Simulation summary

rubidium copper zirconium sulfide (Rb2Cu2ZrS4) [#2], barium-on-rubidium substitution (Ba_Rb), 1 in 6 by DFT-HSE06 (remark: doubtful: it includes the strain energy of another functional's geometry) => substitution energy -1.0 eV